Simulation summary

compound & symmetry & case & theory & result \\
\hline
Ba3O2Se & #164 & - & r²SCAN & wavenumber of the lowest-lying optical phonon at the Brillouin zone centre (negative if imaginary) 43.42 cm-1 \\
barium gold hydride BaAuH3 & #160 & - & PBEsol & cell volume per atom 15.3 Å3/atom \\
chromium nitride Cr4N & #65 & pressurized to 7.5 GPa & HSE06 & calculated electronic band gap 0.00 eV \\
ClFLu2O6S2 & #6 & - & PBEsol & static dielectric constant 7.5 \\